DFT results

HSE06, with r2SCAN's spin-orbit correction gives InBe2AgTe4 in #82 (light: sun, lifetime: 1, gap: HSE06, bands: semilocal) a calculated absorber band gap in the cell of 1.41 eV.